Computed values

We ran MACE-MPA-0 (machine-learned potential) on trigonal SrV2O6 (space group P-31m) (remark: without LO-TO splitting) and found that its highest zone-center phonon frequency is 712 cm-1.
When PdCu4 (space group Immm) is calculated with PET-OMAD-S (machine-learned potential) (remark: without LO-TO splitting), the highest zone-center phonon frequency is 234 cm-1.
We ran DFT (PBEsol) on monoclinic TaNbIr10 (space group C2/m) (remark: without LO-TO splitting) and found that its highest zone-center phonon frequency is 227 cm-1.
We ran MACE-MPA-0 (machine-learned potential) on monoclinic ScNb2O6 (space group P21) (remark: without LO-TO splitting) and found that its highest zone-center phonon frequency is 631 cm-1.
When rhombohedral Ag2Zn3In3 (space group R32) is calculated with PET-OMat-S (machine-learned potential) (remark: without LO-TO splitting), the highest zone-center phonon frequency is 193 cm-1.
We ran HSE12 on tetragonal MgCuP (space group P4/nmm) (remark: without LO-TO splitting) and found that its highest zone-center phonon frequency is 345 cm-1.
We ran DFT (PBEsol) on tetragonal HfZrSi2 (space group P4/mmm) (remark: without LO-TO splitting) and found that its highest zone-center phonon frequency is 365 cm-1.
When SrNi2SiGe (space group I4mm) is calculated with MACE-MPA-0 (machine-learned potential) (remark: without LO-TO splitting), the highest zone-center phonon frequency is 283 cm-1.
We ran SevenNet-0 (machine-learned potential) on Tl2Cu2TiSe4 (space group C2/m) (remark: without LO-TO splitting) and found that its highest zone-center phonon frequency is 195 cm-1.
We ran MACE-MPA-0 (machine-learned potential) on trigonal LaRuN2 (space group P3121) (remark: without LO-TO splitting) and found that its highest zone-center phonon frequency is 609 cm-1.
When monoclinic Ag2ZnSnOTe3 (space group Cm) is calculated with MACE-MPA-0 (machine-learned potential) (remark: without LO-TO splitting), the highest zone-center phonon frequency is 433 cm-1.
When Pd2SSe (space group P-4m2) is calculated with SevenNet-0 (machine-learned potential) (remark: without LO-TO splitting), the highest zone-center phonon frequency is 352 cm-1.
We ran SevenNet-0 (machine-learned potential) on cubic NaAu3GeTe4 (space group P-43m) (remark: without LO-TO splitting) and found that its highest zone-center phonon frequency is 188 cm-1.
We ran MACE-MPA-0 (machine-learned potential) on orthorhombic SrMg2Hg6 (space group Immm) (remark: doubtful: it relaxed to a cell whose proportions differ from the given one's by over 8%; without LO-TO splitting) and found that its highest zone-center phonon frequency is 177 cm-1.
When LiHg2GaSe4 (space group I-4) is calculated with DFT (PBEsol) (remark: without LO-TO splitting), the highest zone-center phonon frequency is 365 cm-1.
When NdBiO2Te (space group P21/m) is calculated with MACE-MPA-0 (machine-learned potential) (remark: without LO-TO splitting), the highest zone-center phonon frequency is 423 cm-1.